First-principles data

According to r2SCAN, wurtzite Al0.75Sc0.25N with Si on 6.25% of the cation sites and compensating vacancies on 2.08% of the cation sites ((0001) film at +2% biaxial strain, one quasi-random Al32Sc12Si3N48 cell) (remark: not checked against measurements) has a c-axis longitudinal acoustic velocity with piezoelectric stiffening of 8.92 km s⁻¹. According to r2SCAN, zinc- and germanium-codoped wurtzite AlN, with 25% and 25% of cation sites occupied, respectively (stress-free, Al₂₄Zn₁₂Ge₁₂N₄₈ SQS supercell, one configuration) has a c-axis longitudinal acoustic velocity with piezoelectric stiffening of 9.06 km s⁻¹. According to r2SCAN, Zn-doped wurtzite Al₀.₇₅Sc₀.₂₅N with 18.8% cation substitution and compensating N vacancies on 6.25% of N sites (stress-free, Al₂₇Sc₁₂Zn₉N₄₅ SQS supercell, one configuration) has a c-axis longitudinal acoustic velocity with piezoelectric stiffening of 7.87 km s⁻¹. According to LDA, calcium- and tantalum-codoped wurtzite AlN, with 8.33% and 4.17% of cation sites occupied, respectively (stress-free, Al₄₂Ca₄Ta₂N₄₈ SQS supercell, one configuration) has a c-axis longitudinal acoustic velocity with piezoelectric stiffening of 9.31 km s⁻¹. According to HSE06, zinc- and hafnium-codoped wurtzite AlN, with 4.17% and 4.17% of cation sites occupied, respectively (stress-free, Al₄₄Zn₂Hf₂N₄₈ SQS supercell, one configuration) has a c-axis longitudinal acoustic velocity with piezoelectric stiffening of 9.96 km s⁻¹. At the PBEsol level, Al₀.₆₇Sc₀.₃₃N (wurtzite), Ge content 12.5% of cation sites, compensating cation vacancies 4.17% of cation sites (stress-free, Al₂₄Sc₁₆Ge₆N₄₈ SQS supercell, one configuration) shows a c-axis longitudinal acoustic velocity with piezoelectric stiffening of 7.95 km s⁻¹. At the PBEsol level, wurtzite AlN alloyed with Sc at 25% of the cation sites ((0001) film, -2% biaxial strain, one Al₃₆Sc₁₂N₄₈ SQS) (remark: not checked against measurements) shows a c-axis longitudinal acoustic velocity with piezoelectric stiffening of 9.47 km s⁻¹. At the PBEsol level, boron- and lutetium-codoped wurtzite AlN, with 4.17% and 4.17% of cation sites occupied, respectively (stress-free, Al₄₄B₂Lu₂N₄₈ SQS supercell, one configuration) shows a c-axis longitudinal acoustic velocity with piezoelectric stiffening of 10.00 km s⁻¹.